DFT results

bare W(110), ordered monolayer of the phosphonic acid C11H25O3P (R-PO(OH)2 → RPO3H* + ½ H2, R = undecyl), 3.54 molecules per nm², 1 per cell by r2SCAN+rVV10 on rev-vdW-DF2 geometries (remark: this kind of calculation missed its lab check; such changes were mostly too negative) → change in work function after coating (Δφ) -2.18 eV
(111) face of bare copper, ordered monolayer of the phosphonic acid C6H6F9O3P (R-PO(OH)2 → RPO3H* + ½ H2, R = 1H,1H,2H,2H-perfluorohexyl), 2-molecule cell, 3.64 molecules/nm² by r2SCAN+rVV10 on rev-vdW-DF2 geometries (remark: this kind of calculation missed its lab check; such changes were mostly too negative) → change in work function after coating (Δφ) 0.38 eV